Within DFT (r2SCAN), a (121)-oriented surface of β-strontium hafnium sulfide is found to have a surface energy per unit area of 0.70 J/m².
A (10-3)-oriented surface of Ni9O10 (P-1, no. 2) was studied in r2SCAN+U+rVV10, where its surface energy per unit area equals 1.24 J/m².
Within r2SCAN+rVV10, a (21-30)-oriented surface of K6MgO4 (P6_3mc, no. 186) is found to have a surface energy per unit area of 0.46 J/m².
A (001)-oriented surface of Cu8Sn3AsS12 (P1, no. 1) was studied in DFT (r2SCAN), where its surface energy per unit area equals 0.24 J/m².
Within DFT (r2SCAN), a (010)-oriented surface of RbBSe3 (P2_1/c, no. 14) is found to have a surface energy per unit area of 0.13 J/m².
Within DFT (r2SCAN), the (11-21) surface of La3Ga5SnO14 (P321) is found to have a surface energy per unit area of 1.11 J/m².
The (103) surface of Cu5Sn7 (I4mm) was studied in DFT (r2SCAN), where its surface energy per unit area equals 0.44 J/m².
A (100)-oriented surface of MgZr8 (Cmcm, no. 63) was studied in DFT-PBEsol, where its surface energy per unit area equals 1.66 J/m².
Within DFT (r2SCAN), a (114)-oriented surface of Pr3Cu4Sn4 (Immm, no. 71) is found to have a surface energy per unit area of 1.04 J/m².
Within DFT (r2SCAN), a (201)-oriented surface of CaPd4Sb2 (P4_2/mnm, no. 136) is found to have a surface energy per unit area of 0.98 J/m².
Within DFT (r2SCAN), a (101)-oriented surface of LaWBO6 (P2_1, no. 4) is found to have a surface energy per unit area of 0.83 J/m².
A (111)-oriented surface of TiVRe2 (Fm-3m, no. 225) was studied in DFT (r2SCAN), where its surface energy per unit area equals 3.53 J/m².
A (11-20)-oriented surface of Zn3Al2Te6 (R3, no. 146) was studied in r2SCAN+rVV10, where its surface energy per unit area equals 0.48 J/m².
A (30-32)-oriented surface of Y6Cu2Ag (P-62m, no. 189) was studied in r2SCAN+rVV10 (remark: perhaps lowered by a distortion), where its surface energy per unit area equals 1.29 J/m².
Within DFT (r2SCAN), a (100)-oriented surface of Ba2Si5N8 (Pmn2_1, no. 31) is found to have a surface energy per unit area of 1.76 J/m².
Within RPBE, a (100)-oriented surface of maslovite (BiPtTe) is found to have a surface energy per unit area of 0.25 J/m².